Computed values

crystal & symmetry & case & method & remark & result \\
\hline
luzonite-type Ga$_{0.75}$Al$_{0.25}$As & - & Ag substituting for Ga, ordered alloy & DD-RSH-CAM & a charge may not be stable & emission width at 300 K (electron capture at charge -1) 0.18 eV \\
tetragonal MgF$_{2}$ & - & Ir substituting for Mg & DD-RSH-CAM & - & emission width at 300 K (hole capture at charge 0) 1.04 eV \\
ordered Mg$_{0.25}$Zn$_{0.75}$Se & No. 215 & As substituting for Se, ordered alloy & HSE06 & not checked against measurements & emission width at 300 K (electron capture at charge 0) 0.40 eV \\